DFT results

Calculations on Ti2GaC (R-3m) with LDA yield a DOS near EF (about ±0.4 eV) of 0.417 states/eV per atom.
Calculations on a Bi substitutional on Sn in orthorhombic Pd2SnSr5 (No. 69) (substitution level 1/4) with SG4 yield a DOS near EF (about ±0.4 eV) of 0.609 states/eV per atom.
With r²SCAN, we obtain for a S substitutional on C in tetragonal CSi5 (No. 115) (substitution level 1/8) a DOS near EF (about ±0.4 eV) of 0.129 states/eV per atom.
With MS-PBEl, we obtain for a Zn substitutional on Al (12-fold site) in tetragonal Al5RhZr (No. 123) (doped with 10% zinc) a DOS near EF (about ±0.4 eV) of 0.264 states/eV per atom.
Calculations on Mo substituting for Ta (site 3 of 3) in VTa3NbC5 (R3m) (11.1% Mo) with r2SCAN+SOC yield a DOS near EF (about ±0.4 eV) of 0.392 states/eV per atom.
With mBEEF, we obtain for the neutral Ag vacancy in rhombohedral Ag2AuInSc4 (No. 166) (supercell size: 32 atoms) a DOS near EF (about ±0.4 eV) of 0.747 states/eV per atom.
Calculations on a Cd substitutional on In in rhombohedral AuBaInZn (No. 160) (substitution level 1/8) with r²SCAN yield a DOS near EF (about ±0.4 eV) of 0.608 states/eV per atom.
Calculations on Co substituting for Cu in MgPtCuIn (F-43m) (1 in 8) with MS-B86bl yield a DOS near EF (about ±0.4 eV) of 0.325 states/eV per atom, a spin polarization near the Fermi level of -4.09 %, a net spin magnetization integrated over the cell of 1.626 μB and a maximum atom-resolved spin moment of 1.694 μB.
With HSE, we obtain for a neutral Si vacancy in CoAlSi (P21/m) (36-atom cell) (remark: doubtful: the average over energy may be far from the value at the Fermi level itself, and can even change the other way) a DOS near EF (about ±0.4 eV) of 0.270 states/eV per atom.
With HSE, we obtain for a W substitutional on Ta in tetragonal Pt2RuTa (No. 123) (substitution level 1/8) a DOS near EF (about ±0.4 eV) of 0.428 states/eV per atom.
Calculations on rhombohedral Cu4NiSe8Zn (No. 160) with GGA-PBEsol yield a DOS near EF (about ±0.4 eV) of 0.727 states/eV per atom and a formation energy referenced to the F-43m phases of Zn5NiSe8 and Cu5NiSe8 of 3.823 meV/atom.
With r²SCAN, we obtain for Au substituting for Mo in Mo2C (P-31m) (1 in 18) a DOS near EF (about ±0.4 eV) of 0.571 states/eV per atom.
With HSE, we obtain for a neutral Sn vacancy in Rh5Sn (Cmmm) (36-atom cell) a DOS near EF (about ±0.4 eV) of 0.814 states/eV per atom.
Calculations on Ti12Mo2FeNi (Cmmm) with BEEF-vdW yield a DOS near EF (about ±0.4 eV) of 1.401 states/eV per atom.
Calculations on Au substituting for Cr (4-fold site) in Cr23C6 (Fm-3m) (1 in 23) with r²SCAN yield a DOS near EF (about ±0.4 eV) of 0.799 states/eV per atom.
With HSE, we obtain for a Nb substitutional on Au in A15 AuTi3 (substitution level 1/8) a DOS near EF (about ±0.4 eV) of 0.797 states/eV per atom.
With AM05, we obtain for Ge substituting for Bi in Ti6ZnBi (Pm-3) (1 in 4) a DOS near EF (about ±0.4 eV) of 1.384 states/eV per atom.
Calculations on monoclinic Mo5Nb5W2 (No. 12) with r²SCAN yield a DOS near EF (about ±0.4 eV) of 0.585 states/eV per atom.
With MS-B86bl, we obtain for Ba substituting for La (13-fold site) in La6CoTe2 (P31m) (1 in 18) a DOS near EF (about ±0.4 eV) of 1.056 states/eV per atom.
Calculations on an Al substitutional on B in tetragonal BCo2 (No. 140) (substitution level 1/8) with vdW-DF-cx yield a DOS near EF (about ±0.4 eV) of 1.106 states/eV per atom, a spin polarization near the Fermi level of -47.61 %, a net spin magnetization integrated over the cell of 14.55 μB and a maximum atom-resolved spin moment of 0.987 μB.
With GGA-PBEsol, we obtain for a neutral Ir vacancy (site 2 of 2) in NbWIr6 (P-6m2) (24-atom cell) a DOS near EF (about ±0.4 eV) of 0.487 states/eV per atom.
With EV93, we obtain for Mn substituting for Nb in Nb2V3Al (P63/mmc) (1 in 12) a DOS near EF (about ±0.4 eV) of 1.092 states/eV per atom, a spin polarization near the Fermi level of -1.13 %, a net spin magnetization integrated over the cell of 1.277 μB and a maximum atom-resolved spin moment of 2.966 μB.
Calculations on Ag substituting for Ni in VNiP (P-62m) (1 in 9) with r²SCAN (remark: doubtful: the average over energy may be far from the value at the Fermi level itself, and can even change the other way) yield a DOS near EF (about ±0.4 eV) of 0.862 states/eV per atom.
Calculations on As substituting for Ge in CuTiGe (Pnma) (12.5% As) with r²SCAN yield a DOS near EF (about ±0.4 eV) of 0.603 states/eV per atom.